First-principles data

r²SCAN predicts that a Zn atom (with a share of the trapped electrons; neighbours O at 1.94, 2.05 and 2.08 Å; nearest metal Zn at 2.41 Å; 1.74 Å from the defect) at an O vacancy with one H 3.7 Å away (charge -1; as H on metal; the missing O was bonded to 1 In and 2 Zn; the metals nearest to the vacant site are Zn at 1.7 Å, In at 1.8 Å, Zn at 1.8 Å, Zn at 3.0 Å and In at 3.4 Å) in a-InZnO (In:Zn = 2:1) (remark: not checked against measurements; a learned potential made the glass; it may ionize in a larger cell; metals trap two of the electrons, and in HSE06 such forms are almost never as stable as charge +1; without the cell's charged background, about 0.2 eV higher per unit of positive charge; with the core hole its sign may differ) has a Zn 1s XPS binding energy shift (initial-state approximation) referenced to the mean of all Zn sites in the defect-free film of 0.76 eV and a defect-induced initial-state shift in the Zn 1s binding energy of the same atom of 0.70 eV.